Q: What does DFT-PBEsol give for ordered PtGe0.125Si0.875 in Pm ((100) in-plane biaxial strain of +3%)?
A: The volume is 16 A^3/atom.

Task: estimate the DFT-PBE result for Cd2ZnTe3 in Cm (+0.5% axial strain in the [001] direction).
Answer: volume 34 A^3/atom

Q: What does MACE-MPA-0 (machine-learned potential) give for ZrNb2N3 in I4/mmm?
A: The volume is 12 A^3/atom.

Q: What does PET-OMat-S (machine-learned potential) give for Ti2TaPd3Ge3 in Amm2 ((100) in-plane biaxial strain of -1.5%)?
A: The volume is 16 A^3/atom.